Q: What does r²SCAN+rVV10 give for a neutral silver-site vacancy (V$_\text{Ag}$) in Ag$_2$ZnSiTe$_4$ [I$\bar{4}$] (in the silver-rich limit)?
A: The formation enthalpy is 0.3 eV.

Q: What does DFT (r2SCAN) give for a neutral O vacancy in SnV2O7 [Pa-3] (O-rich)?
A: The formation enthalpy is 4.2 eV.

Task: estimate the DFT (r2SCAN) result for a neutral hafnium-site vacancy (V$_\text{Hf}$) in orthorhombic strontium hafnate [Pnma] (in the hafnium-rich limit).
Answer: formation enthalpy 16.7 eV

Q: What does DFT (r2SCAN) give for a neutral N vacancy in Y5HfN6 [C2/m] (N-rich)?
A: The formation enthalpy is 4.4 eV.

Task: estimate the DFT (r2SCAN) result for a neutral iridium-site vacancy (V$_\text{Ir}$) in IrAl$_2$ [Pnma] (in the iridium-rich limit).
Answer: formation enthalpy 3.3 eV

Q: What does DFT (r2SCAN) give for a neutral zirconium-site vacancy (V$_\text{Zr}$) in ZrPtZn$_5$ [P4/mmm] (in the zirconium-rich limit)?
A: The formation enthalpy is 2.8 eV.

Task: estimate the r²SCAN+rVV10 result for a neutral sulfur-site vacancy (V$_\text{S}$) in Pb$_4$Bi$_2$S$_7$ [R$\bar{3}$m] (in the sulfur-rich limit).
Answer: formation enthalpy 1.9 eV

Q: What does DFT (r2SCAN) give for a neutral sulfur-site vacancy (V$_\text{S}$) in K$_2$Pd$_3$S$_4$ [Fddd] (in the sulfur-rich limit)?
A: The formation enthalpy is 2.0 eV.

Q: What does r²SCAN+rVV10 give for a neutral silicon-site vacancy (V$_\text{Si}$) in Ba$_4$SiAs$_4$ [P$\bar{4}$3n] (in the silicon-rich limit)?
A: The formation enthalpy is 2.5 eV.

Task: estimate the DFT (r2SCAN) result for a neutral magnesium-site vacancy (V$_\text{Mg}$) in MgZnS$_2$ [Pna2$_1$] (in the magnesium-rich limit).
Answer: formation enthalpy 6.2 eV

Q: What does DFT (r2SCAN) give for a neutral sulfur-site vacancy (V$_\text{S}$) in Rb$_2$AsS$_3$ [C2/m] (in the sulfur-rich limit)?
A: The formation enthalpy is 0.8 eV.

Task: estimate the r²SCAN+U result for the neutral point defect V_O in SmCrGeO5 [Pbam] (O-rich conditions).
Answer: formation enthalpy 4.6 eV

Q: What does r²SCAN+U give for a neutral O vacancy in Li2Cr3SbO8 [P63mc] (O-rich)?
A: The formation enthalpy is 4.6 eV.

Task: estimate the r²SCAN+rVV10 result for a neutral indium-site vacancy (V$_\text{In}$) in HgIn$_4$Te$_3$ [P$\bar{4}$3m] (in the indium-rich limit).
Answer: formation enthalpy 0.6 eV

Q: What does DFT (r2SCAN) give for a neutral silver-site vacancy (V$_\text{Ag}$) in SrAgGe$_2$ [Pnma] (in the silver-rich limit)?
A: The formation enthalpy is 0.5 eV.

Q: What does r²SCAN+rVV10 give for a neutral Bi vacancy in Ba2Bi2O5 [P21/c] (Bi-rich)?
A: The formation enthalpy is 4.9 eV.

Q: What does DFT (r2SCAN) give for a neutral Al vacancy in Al6Ge5 [R-3c] (Al-rich)?
A: The formation enthalpy is 1.5 eV.

Task: estimate the DFT (r2SCAN) result for a neutral copper-site vacancy (V$_\text{Cu}$) in Cu$_2$CdSiTeSe$_3$ [Cm] (in the copper-rich limit).
Answer: formation enthalpy 0.1 eV

Task: estimate the DFT (r2SCAN) result for a neutral oxygen-site vacancy (V$_\text{O}$) in cobalt metasilicate [Pbca] (in the oxygen-rich limit).
Answer: formation enthalpy 5.1 eV

Task: estimate the r²SCAN+U result for a neutral oxygen-site vacancy (V$_\text{O}$) in ilmenite-type NiMnO$_3$ [R$\bar{3}$] (in the oxygen-rich limit).
Answer: formation enthalpy 3.5 eV

Q: What does DFT (r2SCAN) give for a neutral oxygen-site vacancy (V$_\text{O}$) in beta′-molybdenum trioxide [P2$_1$/c] (in the oxygen-rich limit)?
A: The formation enthalpy is 2.6 eV.

Task: estimate the r²SCAN+rVV10 result for a neutral tellurium-site vacancy (V$_\text{Te}$) in BiSc$_4$Te$_3$ [I4/mmm] (in the tellurium-rich limit).
Answer: formation enthalpy 3.0 eV

Task: estimate the DFT (r2SCAN) result for a neutral Ta vacancy in wolframite-type ScTaO4 [P2/c] (Ta-rich).
Answer: formation enthalpy 15.9 eV

Task: estimate the DFT (PBEsol) result for a neutral silicon-site vacancy (V$_\text{Si}$) in Ho$_3$GeSi$_4$ [P$\bar{6}$2c] (in the silicon-rich limit).
Answer: formation enthalpy 1.2 eV

Q: What does r²SCAN+rVV10 give for a neutral bismuth-site vacancy (V$_\text{Bi}$) in LuBiTe$_3$ [R3m] (in the bismuth-rich limit)?
A: The formation enthalpy is 2.0 eV.

Task: estimate the DFT (r2SCAN) result for a neutral nitrogen-site vacancy (V$_\text{N}$) in Hf$_2$ZrN [Cmmm] (in the nitrogen-rich limit).
Answer: formation enthalpy 4.5 eV

Q: What does DFT (r2SCAN) give for a neutral oxygen-site vacancy (V$_\text{O}$) in Ti$_3$CO$_3$ [P2$_1$/m] (in the oxygen-rich limit)?
A: The formation enthalpy is 5.6 eV.

Q: What does DFT (r2SCAN) give for a neutral carbon-site vacancy (V$_\text{C}$) in HfNb$_3$C$_4$ [Pm$\bar{3}$m] (in the carbon-rich limit)?
A: The formation enthalpy is 0.0 eV.

Task: estimate the DFT (r2SCAN) result for a neutral O vacancy in SmHO [F-43m] (O-rich).
Answer: formation enthalpy 6.7 eV

Q: What does hybrid DFT (HSE06) give for a neutral selenium-site vacancy (V$_\text{Se}$) in Zn$_2$SeS [R3m] (in the selenium-rich limit)?
A: The formation enthalpy is 3.5 eV.

Task: estimate the DFT (r2SCAN) result for a neutral Te vacancy in Sc4SiTe3 [P2/c] (Te-rich).
Answer: formation enthalpy 3.9 eV

Task: estimate the DFT (r2SCAN) result for a neutral oxygen-site vacancy (V$_\text{O}$) in CuNi$_3$O$_6$ [R3] (in the oxygen-rich limit).
Answer: formation enthalpy 1.9 eV